We ran LDA on an ultrathin sheet of CdCl2-type NiCl₂ (4-layer stack) and found that its magnetic moment is 0.67 Bohr magnetons per atom.
When the (101̄0) facet of trigonal Al3 As3 In3 P2 Sb1 (P31m, No. 157) (18.6 Å thick film) is calculated with PBE, the VBM depth below vacuum is 4.80 eV.
When the (112̄0) facet of trigonal C2 Si1 (P3̄m1, No. 164) (4.4 Å thick film) is calculated with RPBE, the VBM depth below vacuum is 4.65 eV.
When a neutral Mo vacancy in 3R-MoTe2 (R3m) (36-atom cell) is calculated with vdW-DF-cx (remark: doubtful: the moment doesn't fit the electron count, so bands are partly filled on this k-mesh), the total magnetization of the cell is 1.429 Bohr magnetons and the maximum spin magnetic moment on a single atom is 0.257 Bohr magnetons.